With r2SCAN+SOC, we obtain for holes in CdO (P3m1) (remark: The undoped crystal's own electrons and holes change the coefficient by 10 μV/K or more up to 10¹⁹ per cm³ at 300 K, up to 10²⁰ at 600 K and up to 10²⁰ at 900 K, and the second set's often at heavier doping and lower temperature too. Those values, of which some even have their sign reversed, hang on the gap, and on giving electrons and holes the same relaxation time. r2SCAN usually makes a gap too narrow. HSE06 gives these bands a gap of 1.04 eV) a maximum S²σ/τ at 300 K for abs(S) ≥ 100 μV/K of 9.1 ×10¹⁰ W/(m K² s).

Calculations on Cl on O's site in HfNb3O6 (R-3) (site 18f at 0.02 0.2 0.67, in the growth that favours it most) with r2SCAN with HSE06 band edges yield a formation energy (EF = Eg/2) of 1.53 eV.

Calculations on the palladium platinum telluride Pd2PtTe4 (C2/m) with r2SCAN yield an EFG tensor eigenvalue Vzz for Pt of -1.43 ×10²¹ V/m² and a ηQ(Pt) of 0.30.

Calculations on intermetallic MnFeAl4 (P4/mmm) with r2SCAN+SOC yield a local orbital moment on Mn for spin quantisation along the c axis of 0.022 Bohr magnetons, a local orbital moment on Fe for spin quantisation along the c axis of 0.026 Bohr magnetons, an orbital moment per Mn atom (M ∥ a) of 0.027 Bohr magnetons and an orbital moment per Fe atom (M ∥ a) of 0.025 Bohr magnetons.

With r2SCAN+SOC, we obtain for the scandium cobalt tin germanide ScCo4Sn4Ge2 (I-42m) a magnetocrystalline anisotropy coefficient of -0.024 MJ/m³ and a magnetic anisotropy ΔE of -0.0068 meV per magnetic atom.

With r2SCAN+SOC, we obtain for MnAu3Zn2 (P4/mmm) a magnetic anisotropy ΔE of -1.3 meV per magnetic atom.

Calculations on the 193Ir Mössbauer parameters of potassium iron iridium phosphide KFeIrP2 (I-4m2) with r2SCAN yield an Ir Mössbauer ΔEQ of 2.86 mm/s, an EFG tensor eigenvalue Vzz for Ir of 18.6 ×10²¹ V/m² and a ηQ(Ir) of 0.02.

Calculations on LaPtO3 (Pbcm) with r2SCAN shifted to the HSE06 gap yield a direct optical absorption coefficient α at λ = 589 nm of 33 per μm.

Calculations on the point defect Ir_Al in amorphous Al0.5N0.5 (average over sites) with HSE06 (remark: this method failed its lab check in oxides; a learned potential made the glass) yield a (2+/1+) CTL above the VBM of 0.51 eV, a (2+/1+) CTL below the CBM of 3.01 eV, a (1+/0) CTL above the VBM of 1.13 eV, a (1+/0) CTL below the CBM of 2.39 eV, a (0/1−) CTL above the VBM of 2.10 eV and a (0/1−) CTL below the CBM of 1.42 eV.

Calculations on conduction electrons in HfGeTe (P4/nmm) with HSE06+SOC yield a Seebeck coefficient at 900 K and a carrier concentration of 1e+18 cm⁻³ of 4 uV/K, a Seebeck coefficient at 900 K and a carrier concentration of 1e+19 cm⁻³ of 4 uV/K and a Seebeck coefficient at 900 K and a carrier concentration of 1e+20 cm⁻³ of 4 uV/K.

Calculations on Mn3PdN antiperovskite with r2SCAN+SOC yield a local orbital moment on Mn for spin quantisation along the c axis of 0.008 Bohr magnetons and an orbital moment per Mn atom (M ∥ a) of 0.006 Bohr magnetons.

Calculations on the potassium copper osmium chloride KCuOsCl6 (C2) with r2SCAN+rVV10 shifted to the HSE06 gap yield an index of refraction at 589 nm of 1.15.

With r2SCAN, we obtain for HgAs2O6 (P-31m) an EFG tensor eigenvalue Vzz for Hg of -10.2 ×10²¹ V/m², a ηQ(Hg) of 0.00, a magnitude of CQ(Hg) of 95.9 MHz and a highest ν_NQR(Hg) of 47.9 MHz.

With HSE06+SOC, we obtain for C6H4Cu2N4S2 (P21/c) an intrinsic Seebeck coefficient along the direction of highest electrical conductivity at 900 K of 638 uV/K and a Seebeck coeff. (intrinsic, 2nd most conductive direction, 900 K) of 1208 uV/K.

With HSE06+SOC, we obtain for conduction electrons in scheelite lithium yttrium fluoride a maximum S²σ/τ at 300 K of 3.3 ×10¹⁰ W/(m K² s), a maximum S²σ/τ at 600 K of 7.9 ×10¹⁰ W/(m K² s) and a maximum S²σ/τ at 900 K of 13 ×10¹⁰ W/(m K² s).

With HSE06, we obtain for HoBiBr6 (C2) (remark: 4f levels left out) a theoretical SOC-corrected band gap of 3.24 eV and a theoretical min. direct gap (incl. SOC) of 3.31 eV.

With r2SCAN+SOC, we obtain for intermetallic ZrTaFeRu (P4mm) a magnetocrystalline anisotropy coefficient of -0.039 MJ/m³ and a magnetic anisotropy ΔE of -0.015 meV per magnetic atom.

Calculations on the point defect S_O in cubic zirconium oxide sulfide (in the growth limit that most favours this defect) with r2SCAN with HSE06 band edges yield a formation energy E_f of the defect with charge +3 for a Fermi level at the top of the valence band of 0.12 eV and a formation energy E_f of the defect with charge +2 for a Fermi level at the top of the valence band of -0.09 eV.

Calculations on the point defect Nb_Hf in Hf2ON2 (P1) (Wyckoff position 1a (0.51, 0.0, 0.49)) with r2SCAN with HSE06 band edges yield a (1+/0) CTL below the CBM of 0.52 eV, a (0/1−) CTL above the VBM of 2.77 eV and a (0/1−) CTL below the CBM of 0.38 eV.

Calculations on Tl2NiI2Cl2 (Fmmm) with r2SCAN+U+rVV10 yield a theoretical smallest valence-to-conduction band separation at the same k-point of 1.02 eV and a theoretical SOC-corrected band gap of 0.86 eV.

With r2SCAN with HSE06 band edges, we obtain for a substitutional vanadium impurity at the Cu site in BaSrCu2Se2F2 (P4mm) (in the growth limit that most favours this defect) a formation energy E_f of the defect with charge -4 for a Fermi level at the top of the valence band of 13.64 eV.

With r2SCAN with HSE06 band edges, we obtain for Ru on Ti's site in rhombohedral BaTiO3 (R3m) (in the growth that favours it most) (remark: further charges may be stable) a formation energy (EF = Eg/2) of -0.05 eV.

With r2SCAN, we obtain for the zirconium tin oxide ZrSnO4 (I-4m2) a hole polaron effective mass of 14 m_0.

With r2SCAN+rVV10, we obtain for the 197Au Mössbauer parameters of Cs6Au2OBr2 (C2/m) an Au Mössbauer ΔEQ of -0.23 mm/s, an EFG tensor eigenvalue Vzz for Au of -2.11 ×10²¹ V/m² and a ηQ(Au) of 0.22.

With r2SCAN+rVV10, we obtain for the 197Au Mössbauer spectrum of AuNb2Te4 (C2/m) an Au Mössbauer ΔEQ of -1.28 mm/s, an EFG tensor eigenvalue Vzz for Au of -11.5 ×10²¹ V/m² and a ηQ(Au) of 0.55.

Calculations on holes in CsLiSO4 (Pnma) with r2SCAN+SOC yield a maximum S²σ/τ at 900 K of 14 ×10¹⁰ W/(m K² s).

Calculations on Li on Cd's site in Rb2Cd(SeO3)2 (R-3m) (in the growth that favours it most) with r2SCAN with HSE06 band edges (remark: further charges may be stable) yield a formation energy (EF = Eg/2) of 0.07 eV.

Calculations on intermetallic Fe2Rh5Pd (I4/mmm) with r2SCAN+SOC yield a magnetocrystalline anisotropy coefficient of 0.097 MJ/m³, a magnetic anisotropy ΔE of 0.033 meV per magnetic atom, an anisotropy field of 0.26 T, a dimensionless magnetic hardness (κ) of 0.38 and a theoretical limit of the magnetic energy product (BH)_max of 140 kJ/m³.

With r2SCAN, we obtain for Ti2Co2Pt2ZnAl (P-4m2) a ηQ(Co) of 0.02, an EFG tensor eigenvalue Vzz for Pt of 1.65 ×10²¹ V/m² and a ηQ(Pt) of 0.10.

Calculations on the calcium iridium fluoride CaIrF6 (R-3) with r2SCAN yield an EFG tensor eigenvalue Vzz for Ir of 46.0 ×10²¹ V/m² and a ηQ(Ir) of 0.00.

With r2SCAN, we obtain for intermetallic Sc4PtZn3 (P4/mmm) an EFG tensor eigenvalue Vzz for Pt of -9.60 ×10²¹ V/m² and a ηQ(Pt) of 0.00.

With r2SCAN, we obtain for the barium hafnium iridium oxide Ba2HfIrO6 (Fm-3m) a size of the spin moment per iridium atom with spin-orbit interaction included of 0.07 Bohr magnetons and a net spin moment with SOC of 0.15 μB per formula unit.